According to ωB97M-V/SMD//B3LYP-D4, the first transition state for hydrolysis of the Si-O bond of the SiO2 cluster model SiF3-OSi(OH)3 in aqueous solution (4 further explicit waters, in pure water, associative path; at this point: Si-O forms) (remark: the vibrations don't confirm a saddle) has a Wiberg index of the scissile Si–O bond to the leaving group of 0.77, an IAO atomic charge at the Si centre of 2.10 e, an IAO atomic charge on the departing O atom of -1.02 e and a Wiberg bond index of the forming Si–O bond of 0.18.
According to ωB97M-V/SMD//B3LYP-D4, TS3 for Si–O cleavage by H3PO4 in the SiO2 cluster model Si(OH)F2-OSiH3 in aqueous solution (4 further explicit waters, etchant at 1 mol/L, associative path; at this point: Si-O breaks) has a Wiberg index of the scissile Si–O bond to the leaving group of 0.20, an IAO atomic charge at the Si centre of 2.01 e and an IAO atomic charge on the departing O atom of -0.87 e.
At the ωB97M-V/SMD//B3LYP-D4 level, the intermediate in the aqueous cleavage of the Si-O bond of Si(OH)3-OAs(OH)2 (a cluster model of arsenic-doped oxide) by F⁻ with NH4⁺ (3 further explicit waters, etchant at 1 mol/L, its parts already together, associative path; at this point: adduct) shows a Wiberg index of the scissile Si–O bond to the leaving group of 0.56, an IAO atomic charge at the Si centre of 1.89 e, an IAO atomic charge on the departing O atom of -0.95 e and a Wiberg index of the Si–F bond just formed of 0.48.
According to ωB97M-V/SMD//B3LYP-D4, the first transition state for hydrolysis of the Si-O bond of the SiO2 cluster model Si(OH)2F-OSi(OH)3 in aqueous solution (1 further explicit water, in pure water, associative path; at this point: Si-O forms) has a Wiberg index of the scissile Si–O bond to the leaving group of 0.71, an IAO atomic charge at the Si centre of 1.97 e, an IAO atomic charge on the departing O atom of -1.02 e and a Wiberg bond index of the forming Si–O bond of 0.19.
At the ωB97M-V/SMD//B3LYP-D4 level, the first transition state in the aqueous cleavage of the Si-O bond of Si(OH)3-OTi(OH)3 (a cluster model of a silicate of Ti) by HF2⁻ (3 further explicit waters, etchant at 1 mol/L, associative path; at this point: Si-F forms) shows a Wiberg index of the scissile Si–O bond to the leaving group of 0.70, an IAO atomic charge at the Si centre of 1.90 e, an IAO atomic charge on the departing O atom of -0.85 e and a Wiberg bond index of the forming Si–F bond of 0.23.